Calculated properties

* AgGa14Al (P4/mmm): r2SCAN ρ × λ (worst axis) 8.25 ×10⁻¹⁶ Ω m²
* TiWSi (Pnma): r2SCAN ρ × λ (worst axis) 24.6 ×10⁻¹⁶ Ω m²